## MgS (F-43m)
G0W0 from r²SCAN results
calculated Eg (G0W0): 5.61 eV

## Al2GeSe (P-4m2)
G0W0 from r²SCAN results
calculated Eg (G0W0): 1.49 eV